Calculated properties

At the hybrid DFT (HSE06) level, monoclinic Ag₂LiRb₃Sb₂ (space group Pm) shows a calculated band gap of 1.36 eV. At the DFT (PBEsol) level, orthorhombic Co₆Ni₆PdPt₃ (space group Fmm2) shows a calculated band gap of 0.00 eV. According to HSEsol, the (1 0 0) face of tetragonal IrNb₄Ti₄ (space group I4/mmm) (9.6 Å thick film) has a calculated band gap of 0.00 eV. At the hybrid DFT (HSE06) level, YCuMnTe3 (space group Cmcm) (remark: doubtful) shows a calculated band gap of 0.42 eV.